Simulation summary

RPBE ΔSCF on r2SCAN+rVV10 geometries predicts that an S atom (in F4S, which has no bond to the surface; bonded to 4 F) of reacted SF6 (split into F4S (with no bond to the surface) and 2 × F (on Ti)) on (111) surface of TiN with a full NH overlayer where the next nitrogen layer would lie (adsorbed at an areal density of 1.08/nm²) (remark: its lab check passed, but had no case like this; an idealized termination; other products may be lower; a charge-transfer final state, so the main line may lie higher) has a S 2p3/2 BE (vs. E_F, one-point calibration to experiment) of 168.19 eV.
PBEsol ΔSCF on r2SCAN+rVV10 geometries predicts that an S atom (bonded to 4 W of the surface) of reacted SF4 (split into S (on W) and 4 × F (on W)) on adsorbate-free W (110) facet (adsorbed at an areal density of 0.88/nm²) (remark: its lab check passed, but had no case like this; other products may be lower) has a S 2p3/2 BE (vs. E_F, one-point calibration to experiment) of 162.06 eV.
r2SCAN ΔSCF on r2SCAN+rVV10 geometries gives an S atom (in CH3O3S; bonded to 3 O and C; accepting an H bond from O) of the adsorbed product of the step OH* + MeSO3H → O3SMe* + H2O on hydroxylated rutile SnO2(110) with surface densities of 4.7 terminal and 4.7 bridging OH per nm² (adsorbed at an areal density of 0.78/nm²) (remark: its lab check passed, but had no case like this; the product may have lower forms) a S 2p3/2 core-level binding energy (CLBE, from the surface's pre-adsorption vacuum level, aligned to one measured peak) of 173.55 eV.
PBEsol ΔSCF on r2SCAN+rVV10 geometries predicts that an S atom (bonded to O of the surface) of adsorbed atomic S on amorphous HfO2 with 6.7 OH groups/nm² (adsorbed at an areal density of 0.84/nm²) (remark: its lab check passed, but had no case like this; one small patch, and a learned potential made the glass; a bond of the surface opens) has a S 2p3/2 core-level binding energy (CLBE, from the surface's pre-adsorption vacuum level, aligned to one measured peak) of 167.31 eV.
PBEsol ΔSCF on r2SCAN+rVV10 geometries gives an S atom (bonded to 2 O, and to 2 Ru of the surface) of intact adsorbed SO2 on Ru(0001) with a quarter monolayer of atomic oxygen adsorbed at hcp hollows in a (2×2) arrangement (adsorbed at an areal density of 0.99/nm²) a S 2p3/2 BE (vs. E_F, one-point calibration to experiment) of 164.86 eV.
RPBE ΔSCF on r2SCAN+rVV10 geometries gives an S atom (in F3S, which has no bond to the surface; bonded to 3 F) of reacted SF6 (split into F3S (with no bond to the surface) and 3 × F (on Al)) on adsorbate-free Al (111) facet (adsorbed at an areal density of 0.91/nm²) (remark: its lab check passed, but had no case like this; other products may be lower; a charge-transfer final state, so the main line may lie higher) a S 2p3/2 BE (vs. E_F, one-point calibration to experiment) of 166.38 eV.